Computed values

With PBEsol on HSE06 geometries, we obtain for a substitutional indium dopant in diamond cubic silicon (space group Fd-3m, cubic) (charge 0, spin 1/2, about Cs symmetry, nucleus: In with 4 Si at 2.52 to 2.60 Å, part of the defect, 2.6 Å from the atom with the most spin) (remark: the cell is far too small for this state) a local spin population from Voronoi analysis of 0.044 electrons.

With PBE0-D3(BJ)/SMD//B3LYP-D4 with no outer waters, we obtain for the aqueous conversion of [Ni(C3H2O4)2(H2O)2]²⁻ (octahedral, triplet, ligand bound by 4 carboxyl O) to [Ni(C3H2O4)2]²⁻ (square planar, singlet, ligand bound by 4 carboxyl O) (balanced by liquid water; ligand, in any protonation state: malonate) (remark: not checked against measurements) a ΔG⦵ at 25 °C of 59.9 kJ/mol.

With B3LYP-D4/C-PCM with no outer waters, we obtain for aqueous C6H22N4⁴⁺ (singlet, protonated at amine N ×4; ligand, in any protonation state: triethylenetetramine) a harmonic wavenumber of the highest-frequency mode of 3484 1/cm.

With r2SCAN+rVV10//rev-vdW-DF2, we obtain for an adsorbate layer of CH3 on CoSi2(111) with Si termination (in-plane cell area 1.12 nm²) (remark: not checked against measurements; the surface itself rearranges; at best metastable in rev-vdW-DF2; a forced packing, past saturation) an adsorption energy per adsorbate averaged over the adlayer, 13.5 per square nanometre, negative if bound of -1.10 eV.

With HISS, we obtain for O-site N in amorphous In-Ga mixed oxide ([In]:[Ga] = 1:2) (EF at CBM, vs. ½N2 and ½O2, original O-site coordination: 1 Ga (1.84 Å) + 2 In (2.11, 2.19 Å)) (remark: a learned potential made the glass; not checked against measurements, and a related check on crystals missed; one site in one model) an energy of formation for charge state -1 of 3.34 eV.

With RPBE//r2SCAN+rVV10, we obtain for the reaction Y* + 3 F* + Hacac(g) → Y vacancy + YF2(acac)(g) + HF(g) at a top Y atom (originally bonded to 3 O and 3 F) on F-covered bixbyite Y2O3(111) with 3.1 F atoms per nm² (surface area of 1.94 nm² per cell) (remark: r2SCAN+rVV10 missed its lab check on which materials etch) a total reaction energy per atom removed of 5.49 eV.

With TASK, we obtain for In-deficient site (V_In) with 2 H added, close to the a-HfO2/a-In3GaZn2O8 interface (d_int = 3.2 Å (in a-In3GaZn2O8, from interface #1)) (remark: one site in one model; one charge is only metastable; the glass itself may hold the carrier; includes a wider rearrangement of the stack; the same calculation in HSE06 missed its lab check) a thermodynamic transition level ε(+3/+2) relative to the valence band maximum of amorphous In3GaZn2O8 of -0.32 eV.

Calculations on ordered S-for-As substitution (1 per 8 As sites) in GaAs (gallium arsenide) (space group F-43m, cubic) (Ga8As7S (F-43m), uncharged cell, stretched in the [111] direction with all other strains free to relax) with HSE06 on r2SCAN geometries (remark: on a coarse k-mesh that may miss the band edges) yield a band gap at the r2SCAN peak stress (highest occupied to lowest unoccupied level, zero if the solute adds carriers) of 0.00 eV.